Calculated properties

Compound	System	Functional	Remark	Shortest distance from the molecule's Ti to an inhibitor's H [Å]	Δz of the precursor's Ti from the undisturbed layer's top heavy atom, positive above it [Å]	net Bader charge of the adsorbed molecule [e]
clean TiN (100) facet	TiBr4 adsorbed on a full inhibitor layer of butanethiol (bound by BuSH → C4H9S* + ½ H2; 5.6 per nm²), 1.78 nm² cell	r2SCAN+rVV10	the reference layer relaxed to a lower form	3.15	3.7	-0.18